SevenNet-l3i5 (machine-learned potential) run on Ti2WAl3 in R-3m finished: heat of formation = -0.28 eV atom⁻¹
DFT (LDA) run on tetragonal ordered Zr2Ge0.5Si0.5 in I422 finished: heat of formation = -0.83 eV atom⁻¹
vdW-DF2 run on hexagonal ScCdGa in P-6m2 finished: heat of formation = -0.22 eV atom⁻¹
r²SCAN+SOC run on tetragonal Ag2ZnGeS4 in I-42m finished: heat of formation = -0.47 eV atom⁻¹; vs observed: Ag2ZnGeS4 (phase not stated): formation enthalpy = -449.2 kJ/mol (298.15 K, from equilibrium with GeS, GeS2 and ZnS, extrapolated from about 500 K, EMF of galvanic cells)
optB88-vdW run on rhombohedral Ba2SrCa3As6 in R32 finished: heat of formation = -1.17 eV atom⁻¹
DFT-PBEsol run on BaAuZnIn in R3m finished: heat of formation = -0.42 eV atom⁻¹
DFT (r2SCAN) run on tetragonal HfPtPd2 in P4/mmm finished: heat of formation = -1.01 eV atom⁻¹
DFT (LDA) run on trigonal ordered Cd0.125Hg0.5Zn0.375Te in P3m1 finished: heat of formation = -0.25 eV atom⁻¹
DFT-PBEsol run on monoclinic ordered Na0.5Rb0.5BiS2 in C2 finished: heat of formation = -0.71 eV atom⁻¹
DFT (r2SCAN) run on trigonal ordered AgIn0.5Al0.5O2 in P-3m1 finished: heat of formation = -1.65 eV atom⁻¹
hybrid DFT (HSE06) run on hexagonal antiperovskite Ba3NSb finished: heat of formation = -0.95 eV atom⁻¹
DFT (r2SCAN) run on CsTiO6Br in P312 finished: heat of formation = -1.20 eV atom⁻¹